Calculated properties

clean (111) surface of germanium in its 2×2 adatom reconstruction, reaction Al(CH3)3(g) → Al(CH3)2* + CH3* (dissociative adsorption; Al(CH3)2 goes to the Ge rest atom and CH3 to the Ge adatom) at an adatom and the nearest rest atom (bare Ge and bare Ge), A = 1.66 nm² per surface cell; r2SCAN+rVV10; zero-point correction to Ea from the adsorbed state -0.01 eV; zero-point energy correction to the transition-state energy relative to the separated reactants 0.00 eV; change in the pre-reaction adsorption energy on including ZPE 0.01 eV; ZPE correction to the reaction energy, separated reactants → product 0.04 eV